Task: estimate the TASK on r²SCAN+rVV10 geometries result for a short-circuited Rh(111)/Hf0.5Zr0.5O2(111)/Rh(111) capacitor with the film in the ferroelectric Pca2_1 phase (6 cation planes thick, ordered alloy, fcc Rh strained to fit the film, abrupt single-domain model, polarization counted from cubic fluorite, with 1 O removed for each outermost cation at its top interface, polarized toward the top interface) (remark: the same calculation in HSE06 missed its lab check).
Answer: electron barrier (interface that the polarization points away from) 2.27 eV, electron barrier (interface that the polarization points toward) 1.59 eV, hole barrier (interface that the polarization points away from) 3.03 eV and hole barrier (interface that the polarization points toward) 3.71 eV